First-principles data

product state of Mo(cht)(CO)3 → Mo(cht)(CO)2* + CO on amorphous HfO2 with 6.7 OH per nm², reaction Mo(cht)(CO)2* + H2 → Mo(cht)(CO)2(H2) (which leaves the surface), supercell area 1.19 nm², p_gas = 10 Pa by transition-state theory on rev-vdW-DF2//r²SCAN+rVV10 (remark: not checked against measurements; a higher saddle may lie on the way; one patch of a glass that a learned potential made; the precursor's own reaction is doubtful; the reference surface relaxed to a lower form; the surface rearranged as it relaxed) => common logarithm of the net per-site reaction rate in s⁻¹ at 150 °C, competition from other reactions ignored -5.2, common logarithm of the net per-site reaction rate in s⁻¹ at 250 °C, competition from other reactions ignored -3.6, common logarithm of the net per-site reaction rate in s⁻¹ at 350 °C, competition from other reactions ignored -2.5, common logarithm of the net per-site reaction rate in s⁻¹ at 450 °C, competition from other reactions ignored -1.6